B6N3As2P (Cm)
functional: optB88-vdW
remark: doubtful: it includes the strain energy of another functional's geometry
mixing enthalpy with respect to Cm B2NP and Cm B2NAs: -7.157 meV/atom

B4N2AsP (P1)
functional: revPBE+D3(BJ)
remark: doubtful: it includes the strain energy of another functional's geometry
mixing enthalpy with respect to Cm B2NP and Cm B2NAs: 6.905 meV/atom